Task: estimate the r²SCAN result for Sc6NiPt5 (space group Cmmm).
Answer: states at the Fermi level per eV per atom of its element (Sc 3d) 0.50, states at the Fermi level per eV per atom of its element (Ni 3d) 0.63 and states at the Fermi level per eV per atom of its element (Pt 5d) 0.23

Task: estimate the r²SCAN result for LiSmSn (space group P6$_3$mc).
Answer: states at the Fermi level per eV per atom of its element (Sm 5d) 0.39, states at the Fermi level per eV per atom of its element (Sn 5s) 0.002 and states at the Fermi level per eV per atom of its element (Sn 5p) 0.081

Q: What does r²SCAN give for CaGdO2 (space group R-3m)?
A: The states at the Fermi level per eV per atom of its element (Ca 3d) is 0.15, the states at the Fermi level per eV per atom of its element (Gd 5d) is 0.67, the states at the Fermi level per eV per atom of its element (Gd 4f) is 0.11 and the states at the Fermi level per eV per atom of its element (O 2p) is 0.048.

Task: estimate the r²SCAN result for La$_7$GeN$_5$ (space group Cmcm).
Answer: states at the Fermi level per eV per atom of its element (La 5d) 0.44, states at the Fermi level per eV per atom of its element (La 4f) 0.046, states at the Fermi level per eV per atom of its element (Ge 4s) 0.007, states at the Fermi level per eV per atom of its element (Ge 4p) 0.30 and states at the Fermi level per eV per atom of its element (N 2p) 0.037

Q: What does r²SCAN give for Zr$_6$MnIr$_5$ (space group Cmmm)?
A: The states at the Fermi level per eV per atom of its element (Zr 4d) is 0.57, the states at the Fermi level per eV per atom of its element (Mn 3d) is 1.21 and the states at the Fermi level per eV per atom of its element (Ir 5d) is 0.59.

Task: estimate the r²SCAN result for Ca$_3$Mg$_7$In$_4$ (space group C2/m).
Answer: states at the Fermi level per eV per atom of its element (Ca 3d) 0.47, states at the Fermi level per eV per atom of its element (In 5s) 0.022 and states at the Fermi level per eV per atom of its element (In 5p) 0.73

Q: What does r²SCAN+U give for Ba$_3$CuFe$_2$O$_9$ (space group C2/m)?
A: The states at the Fermi level per eV per atom of its element (Ba 5d) is 0.021, the states at the Fermi level per eV per atom of its element (Cu 3d) is 0.10, the states at the Fermi level per eV per atom of its element (Fe 3d) is 0.084 and the states at the Fermi level per eV per atom of its element (O 2p) is 0.49.

Q: What does r²SCAN give for La3Pt8Sb (space group R3m)?
A: The states at the Fermi level per eV per atom of its element (La 5d) is 0.40, the states at the Fermi level per eV per atom of its element (La 4f) is 0.060, the states at the Fermi level per eV per atom of its element (Pt 5d) is 0.37, the states at the Fermi level per eV per atom of its element (Sb 5s) is 0.022 and the states at the Fermi level per eV per atom of its element (Sb 5p) is 0.74.

Q: What does r²SCAN give for La6Co3Ga (space group P21/m)?
A: The states at the Fermi level per eV per atom of its element (La 5d) is 0.77, the states at the Fermi level per eV per atom of its element (La 4f) is 0.076, the states at the Fermi level per eV per atom of its element (Co 3d) is 0.26, the states at the Fermi level per eV per atom of its element (Ga 4s) is 0.024 and the states at the Fermi level per eV per atom of its element (Ga 4p) is 0.87.

Task: estimate the r²SCAN result for PtCu$_2$Sn$_8$ (space group C2/m).
Answer: states at the Fermi level per eV per atom of its element (Pt 5d) 0.14, states at the Fermi level per eV per atom of its element (Cu 3d) 0.073, states at the Fermi level per eV per atom of its element (Sn 5s) 0.054 and states at the Fermi level per eV per atom of its element (Sn 5p) 0.31

Task: estimate the r²SCAN result for Hf$_2$WMn$_3$ (space group R-3m).
Answer: states at the Fermi level per eV per atom of its element (Hf 5d) 0.28, states at the Fermi level per eV per atom of its element (W 5d) 0.35 and states at the Fermi level per eV per atom of its element (Mn 3d) 0.41

Q: What does r²SCAN give for Zr$_2$Ru$_5$SnSi$_2$ (space group P4/mbm)?
A: The states at the Fermi level per eV per atom of its element (Zr 4d) is 0.22, the states at the Fermi level per eV per atom of its element (Ru 4d) is 0.27, the states at the Fermi level per eV per atom of its element (Sn 5s) is 0.004, the states at the Fermi level per eV per atom of its element (Sn 5p) is 0.033 and the states at the Fermi level per eV per atom of its element (Si 3p) is 0.082.

Q: What does r²SCAN give for CuSc$_6$Se$_3$S$_2$ (space group C2/m)?
A: The states at the Fermi level per eV per atom of its element (Cu 3d) is 0.082, the states at the Fermi level per eV per atom of its element (Sc 3d) is 0.51, the states at the Fermi level per eV per atom of its element (Se 4p) is 0.061 and the states at the Fermi level per eV per atom of its element (S 3p) is 0.034.

Task: estimate the r²SCAN result for La2NiIr4Ge3 (space group P-4m2).
Answer: states at the Fermi level per eV per atom of its element (La 5d) 0.46, states at the Fermi level per eV per atom of its element (La 4f) 0.075, states at the Fermi level per eV per atom of its element (Ni 3d) 0.99, states at the Fermi level per eV per atom of its element (Ir 5d) 0.37, states at the Fermi level per eV per atom of its element (Ge 4s) 0.049 and states at the Fermi level per eV per atom of its element (Ge 4p) 0.27

Task: estimate the r²SCAN result for La2Pd4ZnP3 (space group P-4m2).
Answer: states at the Fermi level per eV per atom of its element (La 5d) 0.61, states at the Fermi level per eV per atom of its element (La 4f) 0.11, states at the Fermi level per eV per atom of its element (Pd 4d) 0.27, states at the Fermi level per eV per atom of its element (Zn 3d) 0.010 and states at the Fermi level per eV per atom of its element (P 3p) 0.38

Q: What does r²SCAN give for Y3Mg2 (space group R-3c)?
A: The states at the Fermi level per eV per atom of its element (Y 4d) is 1.31.